DFT results

- monoclinic HfO2 (P2_1/c, #14), Ir_Hf defect, spin state with total moment 1 μB for defect charge -2 and 0 μB for defect charge -3: DD-r2SCAN (remark: one charge is never the lowest (negative U); the host also self-traps holes; such values missed their lab check) emission bandwidth at 0 K for hole capture by a center of charge -3 0.46 eV